First-principles data

Q: What does PBEsol on rescaled r2SCAN geometries give for an additional F atom in a-Ti₄₂C₁₇N₄₁ (one cell, deepest site, neighbors: Ti (2.06 Å), Ti (2.10 Å), Ti (2.20 Å), ZPE excluded) (remark: not checked against measurements; a site's energy may be too low, if the glass itself settled; a cell of the glass isn't fully settled; a most stable site has a host atom moved to another place, and a lower one may have been missed; a learned potential made the glass)?
A: The incorporation energy per atom at the most stable site (F₂ gas reference) is -4.50 eV.

Task: estimate the RPBE on rescaled r2SCAN geometries result for an additional Ar atom in a-Ta₂N (mean over sampled cells, zero-point vibrations neglected) (remark: not checked against measurements; the glass itself settled at a site, which makes this unsure; a most stable site has a host atom moved to another place, and a lower one may have been missed; a site's energy may be too low, if the glass itself settled; a learned potential made the glass).
Answer: Es at the lowest-energy site per atom, relative to gas-phase Ar 3.75 eV

Q: What does r²SCAN give for an additional B atom in a-TaN (in a single cell, at the most stable site, nearest Ta atoms at 2.13, 2.14, 2.20, 2.27, 2.31, 2.42 Å, bare DFT energy without ZPE) (remark: not checked against measurements; the glass itself settled at a site, which makes this unsure; a most stable site has a host atom moved to another place, and a lower one may have been missed; a learned potential made the glass)?
A: The per-atom solution energy at the ground-state site, relative to α-rhombohedral boron is -0.85 eV.

Task: estimate the RPBE on rescaled r2SCAN geometries result for an extra Cl atom in amorphous Ta50C25N25 (in one cell, at the most stable site, with nearby atoms Ta 2.49, Ta 2.53, Ta 3.08 Å away, without zero-point energy) (remark: not checked against measurements; a site's energy may be too low, if the glass itself settled; a most stable site has a host atom moved to another place, and a lower one may have been missed; a learned potential made the glass).
Answer: incorporation energy per atom at the most stable site (Cl₂ gas reference) -0.60 eV

Task: estimate the r²SCAN result for an additional Br atom in a-W₂N (in one cell, at the most stable site, with nearby atoms W 2.47, W 2.57, W 2.72, N 2.81, W 3.11 Å away, without zero-point energy) (remark: not checked against measurements; the glass itself settled at a site, which makes this unsure; a most stable site has a host atom moved to another place, and a lower one may have been missed; a learned potential made the glass).
Answer: incorporation energy per atom at the most stable site (Br₂ gas reference) 0.68 eV

Q: What does RPBE on rescaled r2SCAN geometries give for an additional F atom in a-W₆₄B₂₀N₁₆ (one cell, deepest site, neighbors: W (2.12 Å), W (2.25 Å), W (2.39 Å), ZPE excluded) (remark: not checked against measurements; a site's energy may be too low, if the glass itself settled; a most stable site has a host atom moved to another place, and a lower one may have been missed; a learned potential made the glass)?
A: The incorporation energy per atom at the most stable site (F₂ gas reference) is -2.69 eV.